First-principles data

Crystal  Symmetry  Functional  Total energy with respect to the P-4m2 structure [meV/atom]
M'-YTaO4  P2/c  DFT (PBEsol)  -203.6
ordered Cd0.5Zn0.5Te  R3m  PET-MAD-S 1.6 (machine-learned potential)  10.24